DFT results

* amorphous In-Zn-O with In:Zn = 1:5, O atom (bonded to 4 Zn; 2.94 Å from the defect) at an O vacancy holding one H (charge +1; as H on metal; the missing O was bonded to 4 Zn; nearest metals Zn at 1.9 Å, Zn at 2.0 Å, Zn at 2.2 Å, Zn at 2.3 Å and Zn at 2.7 Å): LAK on r2SCAN geometries (remark: such values missed their lab check; a learned potential made the glass) ¹⁷O quadrupolar coupling constant C_Q 2.62 MHz
* amorphous In-Ga-O with In:Ga = 1:1, O atom (bonded to 1 In and 2 Ga; 3.70 Å from the defect) at an O vacancy (charge 0; the missing O was bonded to 3 In and 1 Ga; nearest metals In at 1.7 Å, Ga at 1.8 Å, In at 2.2 Å, In at 2.6 Å and Ga at 3.0 Å): LAK on r2SCAN geometries (remark: such values missed their lab check; a learned potential made the glass) ¹⁷O quadrupolar coupling constant C_Q 3.32 MHz
* In-Ga-Zn oxide (amorphous, 2:3:1 metal atomic ratio), O atom (bonded to 2 In and 1 Ga; to 2 In, 1 Ga and 1 Zn without the defect; 2.96 Å from the defect) at an O vacancy (charge 0; the missing O was bonded to 3 In and 1 Ga; nearest metals In at 1.7 Å, In at 2.3 Å, Ga at 2.5 Å, Ga at 2.8 Å and In at 2.8 Å): DFT (r2SCAN) (remark: not checked against measurements; a learned potential made the glass; with the core hole its sign may differ) initial-state O 1s core-level binding energy shift relative to the O average in the defect-free film -0.43 eV, O 1s binding energy shift in the initial-state approximation, relative to the same atom without the defect 0.04 eV
* cubic vanadium monocarbide (Fm-3m), V_C–O complex, O coordinated by 6 V: DFT (r2SCAN) (remark: run without spin, though r2SCAN would give the crystal moments; rough, from a coarse k-mesh) relaxation volume ΔV_rel 1.1 Å^3
* θ-aluminium oxide (C2/m), interstitial tantalum (Ta(i)) diffusion, path: the lowest for long-range travel along one line, charge +2: hybrid DFT (HSE06) (remark: a rival form or path lies close; the supercell may bias an open shell's anisotropy; not checked against measurements) lowest principal component of the activation elastic dipole tensor, transition state minus the orientation average of the ground state (positive if the crystal expands) -5.0 eV, ΔP2 (ΔP1 ≤ ΔP2 ≤ ΔP3), principal values of the saddle-point elastic dipole minus the orientation-averaged ground-state dipole, positive = expansive 0.7 eV, largest principal value of the saddle-point elastic dipole tensor relative to the orientationally averaged ground-state dipole tensor (positive for lattice expansion) 4.7 eV
* Si–O bond scission in Si(OSiH3)2(CH3)–OSiH3 (low-k SiCOH cluster model) by HF together with H3O⁺ in water, microsolvated by 3 additional H2O, c(preassociated etchant) = 1 mol/L, associative path: r2SCAN-D4/SMD//B3LYP-D4 (remark: this method missed its lab check; the change with temperature is unreliable) log₁₀(k_TST/s⁻¹) per bond (80 °C, [preassociated etchant] = 1 M) -1.3
* the reactant complex of the gas-phase abstraction Sc(Me-amd)3 + CH3 → Sc(CH3NC(CH3)NCH2)(Me-amd)2 + CH4, doublet; Me-amd: N,N'-dimethylacetamidinate: ωB97X-D3(BJ) distance between the C and H atoms whose bond is broken in the reaction 1.11 Å, carbon-hydrogen bond order from Mayer analysis for the bond that the reaction breaks 0.94, C-H internuclear distance for the bond formed in going from reactants to products 3.00 Å, C-H Mayer bond order (bond formed by the reaction) 0.00
* reaction Rh(EtCp)(chd)* → Rh(cyclo[CH2CHCHCHCHCH])(EtCp)* + H* on Rh(211) precovered with 7.9 NH per nm², 1.78 nm² cell, chd: 1,3-cyclohexadiene: harmonic transition-state theory on RPBE//rev-vdW-DF2 (remark: may be too fast, as any rise to the separated fragments isn't counted) common logarithm of the reaction probability per surface collision from the gas phase at 300 °C, layer blocking not included -24.2
* hexagonal hafnium diboride (P6/mmm), vacancy-assisted lanthanum migration, substituting for Hf, as a complex with a vacant Hf site: RPBE on r2SCAN geometries (remark: the same calculation in r2SCAN missed its lab check; may not be converged with the cell's size) Ea for diffusion at constant cv 6.08 eV
* Pb-substituted perovskite SrTiO3 (4 Pb on Sr sites per 8 formula units), one special quasirandom structure relaxed to zero stress, space group P42mc, pseudocubic a ≤ b ≤ c: r2SCAN+rVV10 (remark: this method missed its lab check; the cell is polar, so this may be a frozen ferroelectric's response; omits the quantum motion that keeps real SrTiO3 non-polar) ω_soft (E ∥ a) 65 cm⁻¹, b-axis soft-mode frequency 65 cm⁻¹, ω_soft (E ∥ c) 103 cm⁻¹, proportion of the ionic dielectric response along a arising from the soft phonon 0.16, fractional soft-mode contribution to ε_ion along b 0.16, fraction of the c-axis ionic permittivity due to the soft mode 0.14
* Si4O5N2/Si(001) interface, Si dangling bond (backed by three Si, a model of the Pb1 centre) with added Br near the interface, at a depth of 1.1 Å in the Si from interface 2: hybrid DFT (HSE06) (remark: one site in one model; shallow levels aren't counted; a lower structure may be missing) stable defect charge state q from VBM to CBM of Si 0.00 e
* V-doped Σ3 (112)[1-10] symmetric tilt grain boundary in bcc Mo, solute at the Mo site with the most free volume, 1 atom per 0.73 nm²: DFT (r2SCAN) (remark: this method missed its lab check) solute segregation energy, referenced to a substitutional site in bulk Mo (negative values favour segregation) 0.16 eV
* amorphous In-Ga-O with In:Ga = 3:1, O atom (neighbours Ga at 1.90 Å (which has 5 O), In at 2.12 Å (5 O), In at 2.18 Å (6 O)), defect-free quenched configuration #8, spectral broadening 1 eV, measured ZnO peak used as the energy calibration standard: r2SCAN with half a core hole (remark: such values missed their lab check; a learned potential made the glass) onset energy of the oxygen K-edge NEXAFS spectrum at the 0.25 Mb level 531.75 eV, intensity-weighted mean energy of the O K-edge absorption (528–548 eV) 538.53 eV, oxygen K-edge absorption peak energy (1st of 3 peaks) 534.1 eV, absorption peak position E_peak at the O K edge (peak 2 of 3) 536.2 eV, position of the 3rd of 3 oxygen K-edge X-ray absorption peaks 539.5 eV
* SiH3SiH2 at the Si-terminated (111) surface of CoSi2 precovered by 1.3 iPr-amd per nm², 1.49 nm² cell, iPr-amd: N,N'-diisopropylacetamidinate: rev-vdW-DF2 (remark: this method missed its lab check on clean surfaces) E_form using SiH4 gas and H2 gas as references -0.79 eV
* HfO2 (Pca21), C on O's site, on the O site with 4 Hf neighbours at a mean 2.18 Å, net spin 0 μB at charge +2 and 1 μB at charge +1, in a metastable form at charge +1: hybrid DFT (HSE06) (remark: it has rearranged away from the named sites; from an extrapolated curve; such barriers missed their lab check, and real ones can be far lower) classical thermal barrier for electron capture from the 1D configuration-coordinate model, starting charge state +2 0.06 eV
* polar orthorhombic (Pca21) HfO2 with Sr on 6.25% of the cation sites and Ta on 12.5% of the cation sites, fully relaxed, single Hf26Ta4Sr2O64 SQS: DFT (LDA) (remark: not checked against measurements) mean optical dielectric constant 5.23